r2SCAN+rVV10 run on a free-standing (101) film of 8 cation layers cut from polar orthorhombic (Pca21) ZrO2, polar axis c, 1×2 cell, with 1 × (O²⁻ added on the positive face and O²⁻ taken off on the negative face) per 74 Å² cell (remark: not checked against measurements) finished: average bond length of 2-fold coordinated O at the negative polar surface = 2.03 Å, mean atoms-in-molecules (AIM) charge per O atom bonded to 2 cations at the negative (P−) polar face = -1.28 e, average bond length of 3-fold coordinated O at the negative polar surface = 2.14 Å, mean atoms-in-molecules (AIM) charge per O atom bonded to 3 cations at the negative (P−) polar face = -1.32 e
r2SCAN+rVV10 run on freestanding HfO2 membrane with (010) faces and 5 cation layers, derived from the polar oIII polymorph (Pca2_1), polar axis [001], no adsorbates (remark: not checked against measurements; it may have no barrier to the lower form; only metastable) finished: mean bond length of oxygen with 2 cation neighbours on the face of lower vacuum level E_vac = 2.03 Å, mean net Bader charge of O with 2 nearest-neighbor cations at the face with the lower E_vac = -1.27 e, mean bond length of oxygen with 3 cation neighbours on the face of lower vacuum level E_vac = 2.07 Å, mean net Bader charge of O with 3 nearest-neighbor cations at the face with the lower E_vac = -1.30 e, mean bond length of oxygen with 4 cation neighbours on the face of lower vacuum level E_vac = 2.24 Å, mean net Bader charge of O with 4 nearest-neighbor cations at the face with the lower E_vac = -1.36 e
r2SCAN+rVV10 run on vacuum-separated Hf0.5Zr0.5O2 (100) slab containing 6 cation layers and constructed from the monoclinic structure (space group P21/c), Hf planes alternating with Zr planes, H2O coverage: 2 per 27 Å² cell on each face (remark: not checked against measurements) finished: average bond length of 2-fold coordinated surface O = 2.02 Å, avg. Bader charge of surface O (CN = 2) = -1.26 e, average bond length of 4-fold coordinated surface O = 2.20 Å, avg. Bader charge of surface O (CN = 4) = -1.36 e, average bond length d_avg between surface OH and its 1 coordinating cation = 2.09 Å, average Bader charge on surface OH species coordinated to 1 metal atom = -0.67 e